Calculated properties

Compound; Case; Theory; Remark; Result
amorphous SiO2 with 4.1 OH per nm²; "reaction MoOF4 → MoOF3* + F* at a full inhibitor layer of acetic acid (bound by AcOH + OH* → C2H3O2* + H2O; 3.4 per nm²), less one molecule per cell,, 1.45 nm² cell, gas at 10 Pa"; transition-state theory on rev-vdW-DF2//r2SCAN+rVV10; "not checked against measurements; one patch of a glass that a learned potential made; the product can fall back, so it assumes a further step that takes 1 s; the slab has a lower form; with estimated vibrations"; "log10 of the net rate per site in s⁻¹, ignoring competing reactions (250 °C) -16.1; log10 of the net rate per site in s⁻¹, ignoring competing reactions (400 °C) -15.7; log10 of the net rate per site in s⁻¹, ignoring competing reactions (550 °C) -15.3"
a-HfO2 with an OH site density of 6.7 sites/nm²; "reaction O-H* + HfCp2Me2 → O-Hf(C5H5)Me2* + CpH (HfCp2Me2 = bis(cyclopentadienyl)dimethylhafnium) at a full inhibitor layer of aniline (bound by aniline + OH* → C6H6N* + H2O; 4.2 per nm²), 1.19 nm² supercell, gas pressure 10 Pa"; transition-state theory on rev-vdW-DF2//r2SCAN+rVV10; "not checked against measurements; from a constrained structure, not a true saddle; one patch of a glass that a learned potential made; the final products' energy is unknown; with estimated vibrations"; "log10 of the net rate per site in s⁻¹, ignoring competing reactions (150 °C) -69.2; log10 of the net rate per site in s⁻¹, ignoring competing reactions (250 °C) -56.5; log10 of the net rate per site in s⁻¹, ignoring competing reactions (350 °C) -47.8"
a-Si3N4 surface bearing 4.3 NH2 groups and 4.3 NH groups per nm²; "reaction RuO4 → RuO4* (in which the surface's Si-N bond parts) at a full inhibitor layer of octylphosphonic acid (bound by OctPO3H2 + NH2* → PC8H18O3* + NH3; 4.3 per nm²), 1.16 nm² supercell, gas pressure 10 Pa"; transition-state theory on rev-vdW-DF2//r2SCAN+rVV10; "not checked against measurements; from a constrained structure, not a true saddle; its edge-sharing tetrahedra may be unusually reactive; one patch of a glass that a learned potential made; the final products' energy is unknown; the slab has a lower form; with estimated vibrations"; "log10 of the net rate per site in s⁻¹, ignoring competing reactions (150 °C) -60.8; log10 of the net rate per site in s⁻¹, ignoring competing reactions (250 °C) -49.0; log10 of the net rate per site in s⁻¹, ignoring competing reactions (350 °C) -41.0"
pristine W(110); "reaction Hf(OtBu)4 → Hf(OtBu)3* + OtBu* (Hf(OtBu)4 = tetrakis(tert-butoxo)hafnium) at a full inhibitor layer of butanethiol (bound by BuSH → C4H9* + S* + ½ H2; 2.7 per nm²), less one molecule per cell,, 1.48 nm² supercell, gas pressure 10 Pa"; transition-state theory on optB88-vdW//r2SCAN+rVV10; "not checked against measurements; from a constrained structure, not a true saddle; the inhibitors move aside, over an unknown barrier; the product can fall back, so it assumes a further step that takes 1 s; with estimated vibrations"; "log10 of the net rate per site in s⁻¹, ignoring competing reactions (150 °C) -13.7; log10 of the net rate per site in s⁻¹, ignoring competing reactions (250 °C) -14.9; log10 of the net rate per site in s⁻¹, ignoring competing reactions (350 °C) -15.9"
a-Al2O3 with an OH site density of 7.2 sites/nm²; "reaction MoCl5 → MoCl4* + Cl* at a full inhibitor layer of HCOOH (bound by HCOOH + OH* → CHO2* + H2O; 4.5 per nm²), less one molecule per cell,, 1.11 nm² supercell, gas pressure 10 Pa"; transition-state theory on optB88-vdW//r2SCAN+rVV10; "not checked against measurements; from a constrained structure, not a true saddle; one patch of a glass that a learned potential made; the product can fall back, so it assumes a further step that takes 1 s; the slab has a lower form; with estimated vibrations"; "log10 of the net rate per site in s⁻¹, ignoring competing reactions (250 °C) -19.2; log10 of the net rate per site in s⁻¹, ignoring competing reactions (400 °C) -16.6; log10 of the net rate per site in s⁻¹, ignoring competing reactions (550 °C) -16.1"
pristine Ru(0001); "reaction HfCp(OMe)3 → C8H13HfO3* + H* (by C-H scission; HfCp(OMe)3 = (cyclopentadienyl)trimethoxohafnium) at a full inhibitor layer of butanethiol (bound by BuSH → C4H9S* + ½ H2; 5.7 per nm²), 1.57 nm² supercell, gas pressure 10 Pa"; transition-state theory on rev-vdW-DF2//r2SCAN+rVV10; "not checked against measurements; from a constrained structure, not a true saddle; the final products' energy is unknown; the inhibitors move aside, over an unknown barrier; with estimated vibrations"; "log10 of the net rate per site in s⁻¹, ignoring competing reactions (150 °C) -51.0; log10 of the net rate per site in s⁻¹, ignoring competing reactions (250 °C) -42.4; log10 of the net rate per site in s⁻¹, ignoring competing reactions (350 °C) -36.6"